Calculated properties

At the scalar-relativistic Hartree-Fock level, the isolated neutral Kr–Pb diatomic system (lowest-energy electronic solution found, classical scattering integral over the repulsive part of the pair potential, energy as E_CM) (remark: not checked against measurements) shows a momentum-transfer cross section at 100 eV of 5.71 Å², a momentum-transfer cross section at 300 eV of 3.55 Å², a momentum-transfer cross section at 1000 eV of 2.00 Å² and a momentum-transfer cross section at 3000 eV of 1.09 Å². According to scalar-relativistic CCSD(T), the isolated neutral He–Cu diatomic system (lowest-energy electronic solution found, classical scattering integral over the repulsive part of the pair potential, energy as E_CM) (remark: not checked against measurements) has a momentum-transfer cross section at 100 eV of 1.15 Å², a momentum-transfer cross section at 300 eV of 0.558 Å², a momentum-transfer cross section at 1000 eV of 0.224 Å² and a momentum-transfer cross section at 3000 eV of 0.0810 Å².